r²SCAN with spin–orbit coupling run on Co₄NiRh₂Pt₂ [C2/m] finished: MAE/V = 0.63 MJ/m³, MAE = 0.090 meV per magnetic atom, anisotropy field B_a = 1.3 T, κ (magnetic hardness) = 0.75
DFT (r2SCAN) run on ErPt₃/Si(100) stack finished: interface energy = -0.62 J m⁻²
hybrid DFT (HSE06) run on germanium, substitutional ruthenium atom (remark: further charges may be stable) finished: (0/-) charge transition level above the VBM = 0.57 eV, (0/-) charge transition level below the CBM = 0.20 eV
HSE06 with spin–orbit coupling run on Ba₅Ta₂O₉(O₂) [C2/c], conduction electrons finished: highest power factor normalised by the relaxation time at 300 K = 6.6 ×10¹⁰ W/(m K² s), highest power factor normalised by the relaxation time at 600 K = 13 ×10¹⁰ W/(m K² s), highest power factor normalised by the relaxation time at 900 K = 19 ×10¹⁰ W/(m K² s)
r²SCAN+U run on Sr3NiIr2O9 [P-3m1] finished: V_zz(Ir) = -1.97 ×10²¹ V/m², iridium electric field gradient (EFG) asymmetry parameter = 0.00
DFT (r2SCAN) run on MgIr₄Ga₃ [P4/mmm], 193Ir Mössbauer parameters finished: Ir quadrupole splitting = -0.20 mm/s, V_zz(Ir) = -1.28 ×10²¹ V/m², iridium electric field gradient (EFG) asymmetry parameter = 0.06
DFT (r2SCAN) run on Ag₆AuBi [P4/mmm], 197Au Mössbauer parameters finished: Au quadrupole splitting = 0.39 mm/s, V_zz(Au) = 3.69 ×10²¹ V/m², gold electric field gradient (EFG) asymmetry parameter = 0.00
r²SCAN with HSE06 band edges run on double perovskite strontium zinc tungstate [P2₁/c], substitutional niobium on the tungsten site, under the most favorable growth conditions for the defect (remark: further charges may be stable; The perfect crystal gains by a distortion that a defect or a carrier set off in another calculation, so it is probably unstable at 0 K, and these numbers are for the undistorted form) finished: energy of defect formation with the Fermi level at the gap centre = -0.01 eV
r²SCAN with HSE06 band edges run on Cu2MgO4 [I41/a], Mg on Cu's site, in equilibrium with the phases into which the crystal would decompose finished: E_form at the VBM (q = +1) = 1.50 eV
r²SCAN+rVV10 with HSE06 band edges run on P-3m1 La2O2Se(01-11) on P4/nmm PbBrF(001) finished: CBM of La₂O₂Se relative to PbBrF = 1.38 eV
r²SCAN+rVV10 run on pyrochlore La₂Sn₂O₇(100)/tetragonal CaMoO₄(001) junction finished: W_sep = 1.15 J m⁻², shortest interfacial contact distance = 2.27 Å, interface dipole (ID) = -0.33 eV
DFT (r2SCAN) run on PtRuO₄ [Cmmm] finished: magnon velocity (minimum) = 3.3 km/s
DFT (r2SCAN) run on La₆IrAu₂ [P2₁/c] finished: V_zz(Ir) = -13.2 ×10²¹ V/m², iridium electric field gradient (EFG) asymmetry parameter = 0.92, magnitude of e²qQ/h at the Ir site = 260 MHz, highest Ir NQR frequency = 147 MHz, V_zz(Au) = -14.2 ×10²¹ V/m², gold electric field gradient (EFG) asymmetry parameter = 0.85
r²SCAN with spin–orbit coupling run on SrCoPdGe₂ [I4̄m2] finished: orbital magnetic moment of cobalt with spins along c = 0.071 μ_B
r²SCAN with spin–orbit coupling run on Co₂Ni₉Ga [P4/mmm] finished: MAE/V = 0.64 MJ/m³, MAE = 0.051 meV per magnetic atom, anisotropy field B_a = 1.8 T, κ (magnetic hardness) = 1.02, BH_max limit = 153 kJ/m³
r²SCAN with spin–orbit coupling run on Ni2Pt5Zn [Pbam] finished: MAE/V = 0.70 MJ/m³, MAE = 0.24 meV per magnetic atom, anisotropy field B_a = 5.8 T, κ (magnetic hardness) = 3.10, BH_max limit = 18 kJ/m³
r²SCAN+rVV10 with HSE06 band edges run on Fm-3m HoS(100) on Pnma BaH2(100) (remark: this method failed a lab check: a barrier's change between two metals on one substrate; 4f levels left out) finished: n-type SBH = 0.58 eV
DFT (r2SCAN) run on KFeGe₂O₆ [C2/c] finished: AFM–PM transition temperature T_N = 30 K, T_ord (mean field) = 138 K, Weiss constant θ = -185 K
HSE06 with spin–orbit coupling run on zirconium silicon telluride [P4/nmm], conduction electrons finished: thermopower at 300 K for a doping level of 1e+21 cm⁻³ = -2 uV/K
r²SCAN with HSE06 band edges run on tetragonal rutile tin(IV) oxide, tin self-interstitial (remark: further charges may be stable) finished: (3+/+) charge transition level above the VBM = 2.75 eV, (3+/+) charge transition level below the CBM = 0.10 eV
r²SCAN with HSE06 band edges run on Ba₃Hf₂O₇ [I4/mmm], hafnium-on-barium antisite defect, Wyckoff position 4e (0, 0, 0.19), at the chemical potential limit most favorable to the defect (remark: further charges may be stable) finished: E_form at the VBM (q = +1) = 0.00 eV
r²SCAN with HSE06 band edges run on Li₈N₂Se [I4₁md], substitutional oxygen on the nitrogen site, under the most favorable growth conditions for the defect (remark: further charges may be stable) finished: E_form at the VBM (q = +1) = -1.05 eV
HSE06 with spin–orbit coupling run on Sr2Mg2As3 [C2/m], electrons finished: thermopower at 300 K for a doping level of 1e+21 cm⁻³ = 2 uV/K
DFT (r2SCAN) run on Sc₂Si₃ [Fdd2] finished: √⟨u_a²⟩ of Sc at 298 K = 0.071 Å, b-axis RMS displacement of Sc at 298 K = 0.075 Å, root mean square atomic displacement (Sc, ∥ c, 298 K) = 0.072 Å, √⟨u_a²⟩ of Si at 298 K = 0.080 Å, b-axis RMS displacement of Si at 298 K = 0.079 Å, root mean square atomic displacement (Si, ∥ c, 298 K) = 0.084 Å
DFT (r2SCAN) run on Ca₂Au₂Sn [Immm], 197Au Mössbauer parameters finished: Au quadrupole splitting = 3.83 mm/s, V_zz(Au) = 36.0 ×10²¹ V/m², gold electric field gradient (EFG) asymmetry parameter = 0.17
r²SCAN+U run on CuCrF₆ [R3̄], for T = 600 K finished: cubic anharmonicity of the forces at classical thermal amplitudes as a percentage of the harmonic term = 27, 4ph percentage of the scattering rate of heat-carrying modes = 13, tunnelling contribution as a percentage of thermal conductivity = 10
DFT (r2SCAN) run on CaAuZn11 [C2/m] finished: magnitude of e²qQ/h at the Au site = 38.3 MHz, highest Au NQR frequency = 19.6 MHz
r²SCAN+rVV10 run on Cs2CaHgSb2 [Ibam] finished: V_zz(Hg) = -7.13 ×10²¹ V/m², mercury electric field gradient (EFG) asymmetry parameter = 0.33, magnitude of e²qQ/h at the Hg site = 66.7 MHz, highest Hg NQR frequency = 34.0 MHz
r²SCAN with HSE06 band edges run on orthorhombic lanthanum orthotantalate, substitutional tungsten on the tantalum site, under the most favorable growth conditions for the defect (remark: further charges may be stable; The perfect crystal gains by a distortion that a defect or a carrier set off in another calculation, so it is probably unstable at 0 K, and these numbers are for the undistorted form) finished: energy of defect formation with the Fermi level at the gap centre = -0.90 eV
r²SCAN with HSE06 band edges run on MnAlSi [I4mm], substitutional germanium on the silicon site, under the most favorable growth conditions for the defect (remark: further charges may be stable) finished: energy of defect formation with the Fermi level at the gap centre = 0.62 eV
r²SCAN with spin–orbit coupling run on Zr₃Mn₂Cu [P4/mmm] finished: orbital magnetic moment of manganese with spins along c = -0.008 μ_B, local orbital moment on Mn for spin quantisation along the a axis = -0.001 μ_B
DFT (r2SCAN) run on ZrIrZn11 [C2/m] finished: magnitude of e²qQ/h at the Ir site = 76.9 MHz, highest Ir NQR frequency = 44.4 MHz